Simulation summary

Formula & Symmetry & Method & Volume [Å³ per atom] \\
\hline
rhombohedral GaAl6P4As3 & R3m, no. 160 & DFT-r2SCAN & 21.5 \\